Calculated properties

Zn3TaVO8 [Cmc21] was studied in HSE06, where its volume equals 12 Å³/atom. Ba2Y2Ag2S2TeSe3 [Cm] was studied in r2SCAN, where its volume equals 27 Å³/atom. monoclinic Na3TaSe3S [#8] was studied in PBEsol, where its volume equals 31 Å³/atom. Within r2SCAN, rhombohedral ZnGePAs [#160] (at 1 GPa) is found to have a volume of 21 Å³/atom.